Calculated properties

fcc elemental silver / DFT (PBEsol) / DOS near EF (about ±0.4 eV) 0.292 states/eV per atom / Hill shear modulus 35.11 GPa / polycrystalline Young's modulus (Hill) 95.84 GPa / elastic modulus C11 143.4 GPa / elastic modulus C12 105.7 GPa / elastic modulus C44 53.09 GPa [experiment: shear modulus = 29 GPa (fcc), Young's modulus = 76 GPa (fcc, annealed), C11 = 124 GPa (A1, single crystal, 298 K, adiabatic), C12 = 90 GPa (fcc, single crystal), C44 = 46.1 GPa (A1, single crystal, 298 K, adiabatic)]